Within HSE06, a Mo_Mn center in Au7Mn (C2/m) (1 in 4) (remark: doubtful: it includes the strain energy of another functional's geometry) is found to have a substitution energy of 2.52 eV.

Within r2SCAN, a neutral Va_V center in VTiO4 (Pnc2) (24-atom cell) is found to have an average outward movement of the atoms coordinating the defect site of 0.192 angstrom and a largest displacement magnitude among host-lattice atoms of 0.299 angstrom.

Pd5Te(010) (C2/m) (11.9 Å film) was studied in r2SCAN, where its average nearest-neighbor distance equals 2.596 angstrom, its distance between the top and bottom atomic planes of the slab equals 11.24 angstrom and its minimum atomic pair distance r_min equals 2.532 angstrom.

Within OFR2, a neutral Si-on-Sn antisite (site 2 of 2) in SnSi5 (P3m1) (36-atom cell) is found to have a density of states within about 0.4 eV of the Fermi energy of 0.083 states/eV per atom.

AlCo2Mo(110) (P4/mmm) (7.6 Å film) was studied in r2SCAN, where its surface energy γ equals 2.90 J/m2.

Sn2SSe3 (Cm) was studied in r2SCAN+D3(BJ), where its calculated smallest valence-to-conduction band gap at the same k-point equals 1.183 eV.

Within SG4, a neutral Vac_Se center in ordered SnSe0.25Te0.75 (Cmmm) (32-atom cell, from the pure elements) is found to have a formation enthalpy of 2.24 eV.

Sn2CuAs3(010) (Cc) (12.4 Å film) was studied in PBEsol, where its surface energy γ equals 0.65 J/m2.

ordered ThTlAuSe0.5S2.5 (Amm2) was studied in r2SCAN, where its strong optical absorption onset E_onset at 10 μm⁻¹ equals 2.492 eV, its 589 nm reflectivity equals 30.00 %, its n(589 nm) equals 3.422, its imaginary refractive index (589 nm) equals 0.025, its n(193 nm) equals 1.846 and its imaginary refractive index (193 nm) equals 1.599.

A Mo_Nb center in Nb2Ta6CN3 (P2/m) (1 in 4) was studied in HSE06, where its substitution energy equals 1.17 eV.

AlFe5Mn2(100) (I4/mmm) (9.7 Å film) was studied in HISS (remark: doubtful), where its work function Φ equals 4.55 eV.

Within r2SCAN, Nb2Co5Ir (I4/mmm) is found to have a ΔHf of -0.10 eV per atom.

Within PBEsol, the (10-11) surface of Zr3O2 (R-3c) (9.2 Å film) is found to have a surface energy γ of 1.86 J/m2.

Within r2SCAN, Sn2PbSe2Te(11-20) (P3m1) (8.6 Å film) is found to have a surface energy γ of 0.19 J/m2.

Within r2SCAN, NaKPH(11-20) (P3m1) (14.9 Å film) is found to have an electron affinity of 1.58 eV.

Within r2SCAN, Ga4Mo3 (Immm) is found to have a ρ of 8.974 g/cc, an average nearest-neighbor distance of 2.560 angstrom, a lattice parameter a of 2.701 angstrom, a cell parameter along the b axis of 4.440 angstrom, a c-axis lattice parameter of 17.49 angstrom and an average distance from Ga to its 2 nearest neighbors of 2.538 angstrom.

Within r2SCAN, a neutral Ca_Pd center in In7Pd2Ca (I4/mmm) (30-atom cell) is found to have a density of states within about 0.4 eV of the Fermi energy of 0.364 states/eV per atom.

Within r2SCAN, a neutral Vac_Zn center (next to 8 Ti and 6 Zn) in Zn3Ti2Hf (P4/mmm) (24-atom cell) is found to have an average outward movement of the atoms coordinating the defect site of -0.059 angstrom and a largest displacement magnitude among host-lattice atoms of 0.111 angstrom.

Zr3SSe5 (P3m1) was studied in r2SCAN+D3(BJ), where its lattice parameter a equals 3.767 angstrom and its c-axis lattice parameter equals 18.35 angstrom.

Within r2SCAN, a neutral Cu_i center in CuAg3 (P4/nmm) (32-atom cell) is found to have a largest displacement magnitude among host-lattice atoms of 0.800 angstrom.

Within AM05, the (110) face of Cs2RuCl6 (cesium hexachlororuthenate(IV)) (Fm-3m) (10.7 Å film) (remark: doubtful: it includes the strain energy of another functional's geometry) is found to have a surface energy γ of 0.13 J/m2.

Al2Co3Ti2 (R3m) was studied in r2SCAN (remark: doubtful: two programs disagree under PBEsol), where its spin polarisation of the electronic states near the Fermi level equals -8.06 %.

Within PBEsol, the (11-20) surface of LiBaP (P63/mmc) (6.7 Å film) is found to have an electron affinity of 2.77 eV.

Within r2SCAN+rVV10, Tl2CdGeSe4 (I-42m) is found to have a ΔHf of -0.52 eV per atom.